Computed values

Compound; System; Functional; Remark; avg. bond length (stretching bonds) [angstrom]; k_∥ (Cartesian, interatomic, along the bond) [eV/Å²]
alpha-cristobalite SiO2 (101) surface carrying 4.9 × 10¹⁴ single silanols/cm²; "band of the C-O stretch of CO bonded to Ru (the higher in wavenumber of 2 such; one mode per cell) at the reacting site after the step O-Ru(C5H5)(CO)2* + H2O → O-Ru(OH)(CO)2* + CpH (earlier: RuCpEt(CO)2 binds at O-H and loses Et as C2H6), 1.6 nm² supercell"; r²SCAN+rVV10; the product may have lower forms; 1.146; 103.9